Simulation summary

ZnCuO2 (space group P4/mmm, #123)
functional: vdW-DF-C09
density of states within about 0.4 eV of the Fermi level: 0.359 states/eV per atom
energy of mixing from ZnO and CuO in the Fm-3m structure: -11.70 meV/atom
Poisson's ratio (Hill average): 0.341
longitudinal speed of sound in a polycrystal: 6.605 km/s
transverse speed of sound in a polycrystal: 3.241 km/s
elastic Debye temperature: 513.4 K

Ga2Al2P3As(11-20) surface (space group P3m1, #156), 9.7 Å film
functional: PBEsol
surface energy: 0.78 J/m²

HfTiZr2Co2Si4 (space group C222, #21)
functional: PBEsol+SOC
density of states within about 0.4 eV of the Fermi level: 0.835 states/eV per atom
largest spin moment on one atom: 0.744 μB
largest orbital moment on one atom, in size: 0.028 μB

CoNi2Zn(100) surface (space group I4/mmm, #139), 3.5 Å film
functional: HSE06
remark: doubtful: the cells may be in different spin or electronic states, so their differences needn't come from the stated change
net magnetic moment: 0.89 μB per atom

HfVGa, (100)-oriented slab, about 9 Å thick (on the ordered crystal's own axes), with Si for the outermost Ga
functional: PBEsol
net magnetic moment: 0.11 μB per atom

In3AsS3(010) surface (space group Cm, #8), 8.1 Å film
functional: HSE03
calculated band gap: 2.18 eV

zirconium monosulfide (space group P4/nmm, #129), Na substituting for Zr, 1 in 16
functional: HISS
density of states within about 0.4 eV of the Fermi level: 0.408 states/eV per atom

stannite Cu2HgGeTe4 (space group I-42m), Tl substituting for Hg, 1 in 4
functional: r²SCAN+rVV10
substitution energy: 0.36 eV

SnGeSi7C3 (space group Cm, #8)
functional: r2SCAN
volume: 15.7 Å³ per atom

Ca4LaSe5, (001)-oriented slab, about 15 Å thick ({100} on the underlying cubic axes), with Mg for the outermost Ca
functional: PBEsol
calculated band gap: 0.00 eV

CaNi2Ga (space group C2/m, #12)
functional: BEEF-vdW
density of states within about 0.4 eV of the Fermi level: 0.522 states/eV per atom

Heusler YAu2In(110) surface (space group Fm-3m, #225), 9.7 Å film
functional: r²SCAN+SOC
surface energy: 1.04 J/m²